Computed values

Formula, Space group, System, Method, Remark, Result
Y3BiO6 (yttrium bismuth oxide), #148, -, r2SCAN, -, "electronic permittivity 4.35; lowest optical vibration at Γ 39 cm⁻¹; highest vibration at Γ, with the longitudinal shift 595 cm⁻¹"
PtN2 (platinum pernitride), #205, (100) face, r2SCAN, -, surface energy 2.39 J/m2
Hf3GaC2 (hafnium gallium carbide), #194, (0001) face, r2SCAN, "on the Hf side of (0001), with the saddle 0.65 eV below the gas", barrier to splitting gaseous H2O in r2SCAN 0.00 eV
Zr3CSb, #63, -, r2SCAN, -, elongation of the equilibrium shape 1.18; flatness of the equilibrium shape 1.176; share of the equilibrium shape on its main form of face 38 %; mean surface energy of the equilibrium shape 1.62 J/m²; formation energy of a 5 nm particle -0.653 eV per atom; sphericity of the equilibrium shape 0.92
Mg3HgTe4, P-43m, "neutral Hg vacancy, Hg-rich", r2SCAN+rVV10, -, formation energy 2.63 eV
Ti2CBi, #194, -, r2SCAN, -, shear modulus 54 GPa; Young's modulus 141 GPa
CuBS2, I-42d, -, r2SCAN+rVV10, -, formation energy -0.46 eV/atom
TbAu2Al2 intermetallic, #129, -, r2SCAN, -, density 10.35 g/cm³; energy above competing phases -40 meV/atom; states at Fermi level 0.40 per eV per atom